{"formula": "W₂P₃", "sg": "C2/m", "xc": "PET-OMAD-S (machine-learned potential)", "Hill-averaged shear modulus G_H [GPa]": 95.19, "polycrystalline Young's modulus (Hill) [GPa]": 234.9, "Poisson's ratio ν_H in the Hill approximation": 0.234, "polycrystalline longitudinal elastic wave velocity v_l [km/s]": 5.223, "speed of sound (shear waves, polycrystal) [km/s]": 3.078, "Debye characteristic temperature from elastic data [K]": 409.7}